crystal  space group  system  method  remark  V/N [Å³ per atom]
AlB7P8  Imm2  -  PET-MAD-S 1.6+D3(BJ) (machine-learned potential)  doubtful: it relaxed to a cell whose proportions differ from the given one's by over 8%  17.7
ordered InAs0.75P0.25  P-43m  uniaxial strain ε = +2.25% along [001]  PBE  -  28.8